{"compound": "trigonal Ga2CS", "space_group": "P3m1, No. 156", "method": "rSCAN", "formation enthalpy [eV per atom]": -0.15}
{"compound": "Li3Zn", "space_group": "I4/mmm", "method": "DFT (PBE)", "formation enthalpy [eV per atom]": -0.10}
{"compound": "hexagonal ScV2N2Br", "space_group": "P-6m2, No. 187", "method": "optB88-vdW", "formation enthalpy [eV per atom]": -1.35}
{"compound": "tetragonal Rb5Cl4I", "space_group": "P4/mmm, No. 123", "method": "PET-OMAD-S (machine-learned potential)", "formation enthalpy [eV per atom]": -1.79}
{"compound": "Fe2NiO3", "space_group": "C2/m", "method": "PBE+U", "formation enthalpy [eV per atom]": -1.39}
{"compound": "TaNbN", "space_group": "P4/nmm", "method": "PET-OMAD-S (machine-learned potential)", "formation enthalpy [eV per atom]": -0.86}
{"compound": "rhombohedral GeS (germanium monosulfide)", "space_group": "R3m, No. 160", "method": "rev-vdW-DF2", "formation enthalpy [eV per atom]": -0.36, "lab value": "GeS (orthorhombic, Pnma): formation enthalpy -69 kJ/mol"}
{"compound": "cubic LiMg2Ga", "space_group": "Fm-3m, No. 225", "method": "DFT (PBE)", "formation enthalpy [eV per atom]": -0.17}
{"compound": "monoclinic SrSn2O3", "space_group": "P21/m, No. 11", "method": "DFT (PBE)", "formation enthalpy [eV per atom]": -1.74}
{"compound": "tetragonal BaPd2Bi2", "space_group": "P4/mmm, No. 123", "method": "PET-OMat-S (machine-learned potential)", "formation enthalpy [eV per atom]": -0.49}
{"compound": "Ca2WCrO6", "space_group": "P21/c", "method": "PBE+U", "formation enthalpy [eV per atom]": -2.79}
{"compound": "trigonal Pd3CuSn4", "space_group": "P-3m1, No. 164", "method": "DFT (PBE)", "formation enthalpy [eV per atom]": -0.38}
{"compound": "monoclinic Zr2Ti2Hf3Si5", "space_group": "C2, No. 5", "method": "DFT (r2SCAN)", "formation enthalpy [eV per atom]": -0.41}
{"compound": "tetragonal Hg5Se2Te3", "space_group": "I-4m2, No. 119", "method": "PET-OMAD-S+D3(BJ) (machine-learned potential)", "formation enthalpy [eV per atom]": -0.07}
{"compound": "tetragonal SrMgTe2", "space_group": "P4/mmm, No. 123", "method": "DFT (r2SCAN)", "formation enthalpy [eV per atom]": -1.37}
{"compound": "monoclinic Sn5Sb", "space_group": "Cm, No. 8", "method": "PET-OMAD-S (machine-learned potential)", "formation enthalpy [eV per atom]": -0.02}
{"compound": "cubic NiFeCr4S8", "space_group": "F-43m, No. 216", "method": "MACE-MPA-0 (machine-learned potential)", "remark": "not the ground state", "formation enthalpy [eV per atom]": -0.60}
{"compound": "NaBO2", "space_group": "Amm2", "method": "DFT (PBE)", "formation enthalpy [eV per atom]": -2.07, "lab value": "NaBO2 (R-3c): formation enthalpy -231.7 kcal/mol, or -2.512 eV/atom"}
{"compound": "Ba2Ag2CSe", "space_group": "P-6m2", "method": "DFT (PBE)", "remark": "doubtful: it includes the strain energy of another functional's geometry", "formation enthalpy [eV per atom]": -0.07}
{"compound": "Mg4CdPdAs4", "space_group": "Pm", "method": "PW91", "remark": "doubtful: it includes the strain energy of another functional's geometry", "formation enthalpy [eV per atom]": -0.44}
{"compound": "κ-Co3AlC", "space_group": "Pm-3m", "method": "DFT (PBEsol)", "formation enthalpy [eV per atom]": -0.30}
{"compound": "monoclinic BaHg2Si2Te7", "space_group": "Pc, No. 7", "method": "DFT (r2SCAN)", "remark": "doubtful: it includes the strain energy of another functional's geometry", "formation enthalpy [eV per atom]": -0.38}
{"compound": "Fe3Ge", "space_group": "Pm-3m", "method": "SCAN", "formation enthalpy [eV per atom]": -0.16}
{"compound": "orthorhombic In2GaSb3", "space_group": "Imm2, No. 44", "method": "DFT (r2SCAN)", "remark": "doubtful: it includes the strain energy of another functional's geometry", "formation enthalpy [eV per atom]": -0.23}